DFT results

Ba3HfSn2O9 in P4/mmm, no. 123 / DFT (PBEsol) / ΔE_f: -2.74 eV/atom
Ni5CuSn6 in P-3m1 / DFT-LDA / ΔE_f: -0.29 eV/atom
LiCo4PBi2 in P4/mmm, no. 123 / MACE-MPA-0 (machine-learned potential) / ΔE_f: -0.02 eV/atom
Ta4NbC5 in R-3m / SevenNet-0 (machine-learned potential) / ΔE_f: -0.62 eV/atom
HfTa2TiO8 in Cmmm, no. 65 / SevenNet-l3i5 (machine-learned potential) / ΔE_f: -2.94 eV/atom
AgInBi2 in Immm, no. 71 / RPBE (remark: doubtful: it includes the strain energy of another functional's geometry) / ΔE_f: 0.11 eV/atom
Cd6SSe5 in R3, no. 146 / r²SCAN+D3(BJ) / ΔE_f: -0.75 eV/atom
SnGe3Si2N8 in Pm, no. 6 / MACE-MPA-0 (machine-learned potential) / ΔE_f: -0.36 eV/atom